With GGA-PBEsol, we obtain for GeSi2 [I-4m2] (+1% biaxial strain in the (001) plane, other dimensions held) a computed Eg of 0.39 eV.
With HSE06, we obtain for an atomically thin sheet of ordered PbSiS2Te0.5Se1.5 a computed Eg of 1.22 eV.
With GGA-PBEsol, we obtain for ordered Sn0.1Si0.4Ge0.5 [I-4] a computed Eg of 0.48 eV.
Calculations on ordered Sn0.25Si0.75O2 [C2/m] with HSE06@PBE yield a computed Eg of 5.37 eV.
With RPBE, we obtain for ordered Mg0.5Cd0.5Se [R3m] (+1% biaxial strain in the (10-10) plane) a computed Eg of 1.25 eV.
With GGA-PBEsol, we obtain for Si2GeO6 [C222] (+2.4% biaxial strain in the (100) plane, other dimensions held) a computed Eg of 4.02 eV.
Calculations on ordered Mg0.5Cd0.25Zn0.25O [P4/mmm] (-1% biaxial strain in the (100) plane) with HSE06@PBE yield a computed Eg of 1.57 eV.
Calculations on CsLi3S2 [P-3m1] (-2% biaxial strain in the (0001) plane) with HSE06@PBE yield a computed Eg of 3.61 eV.